LuLaPt2Bi2 [R3m, No. 160], neutral La-on-Pt antisite (next to 4 Bi, 1 La and 3 Lu), 24-atom cell | DFT-PBE | average outward displacement of the defect's nearest neighbors 0.175 angstrom | maximum change in position of a host atom 0.270 angstrom
InGaP2N4O2 [P1, No. 1] | DFT-PBEsol | average bond length from In to its 4 closest atoms 2.075 angstrom
ZnSiCS, (11-20)-oriented film, about 8 Å thick (on the ordered crystal's own axes), with Se for the outermost S | DFT-PBE | electron affinity 3.89 eV
MgHgS2 [R3m], Ga substituting for Hg, under +1.5% of biaxial strain in the (0001) plane ({111} on the underlying cubic axes), 1 in 7 | DFT-PBEsol (remark: doubtful) | substitutional energy -0.57 eV
In3GaSe3S [Cm] | SevenNet-l3i5+D3(BJ) (machine-learned potential) | G_Hill 11.88 GPa | polycrystalline Young's modulus (Hill) 31.51 GPa | VRH Poisson's ratio 0.326
ordered Ba0.5Sr0.5O (110) [P4/mmm, No. 123], 10.9 Å film | WC (remark: doubtful: it includes the strain energy of another functional's geometry) | surface energy 0.40 J m⁻²
AgP2 (001) [P2_1/c, No. 14], 14.2 Å film | HSE06@PBE (remark: doubtful: the step to a band edge, which was taken from another method's bands, may not hold here) | calculated minimum direct band gap 0.677 eV
CuVOTe (100) [P4/nmm, No. 129], 5.4 Å film | DFT-PBEsol | mean density of states in a window of roughly ±0.2 eV centred on EF 0.474 states/eV per atom | spin polarization near EF 40.11 % | largest atomic spin magnetic moment 2.091 μB
Ge7Si3 [Cm], B substituting for Si (site 2 of 3), 1 in 9 | PET-OMat-S (machine-learned potential) | substitutional energy 0.83 eV
Mo [Im-3m], Au substituting for Mo, 1 in 32 | DFT-PBE (remark: doubtful) | substitutional energy 1.25 eV
Nb2WMo2 [I4/mmm, No. 139] | MACE-MPA-0 (machine-learned potential) | G_Hill 86.19 GPa | polycrystalline Young's modulus (Hill) 233.9 GPa | second-order elastic constant C11 490.4 GPa | second-order elastic constant C12 170.4 GPa | second-order elastic constant C13 161.3 GPa | second-order elastic constant C33 487.1 GPa
w-AlN (10-10), 5.4 Å film | DFT (LDA) | electron affinity 3.32 eV [observed: AlN (P63mc): electron affinity 1.9 eV]
TiSnSe4 [P-3m1, No. 164], In atom occupying a Ti lattice site, 1 in 4 | PBE+D3(BJ) | mean density of states in a window of roughly ±0.4 eV centred on EF 0.262 states/eV per atom
1T-TiSe2, neutral Se vacancy, under -3.6% of biaxial strain in the (0001) plane, 27-atom cell | PBE+D3(BJ) | mean density of states in a window of roughly ±0.4 eV centred on EF 0.440 states/eV per atom
Nb3Sn (111) [Pm-3m, No. 221], 7.2 Å film | WC (remark: doubtful: it includes the strain energy of another functional's geometry) | surface energy 1.80 J m⁻²
fct CoPt (110), 11.4 Å film | DFT-PBE | surface energy 2.13 J m⁻²